Computed values

formula; space group; case; method; remark; formation energy E_f [eV]
Cd3Hg3Se5Te; P3m1; neutral Se vacancy (site 3 of 5), 36-atom cell, from the pure elements; PW91; doubtful: it includes the strain energy of another functional's geometry; 2.18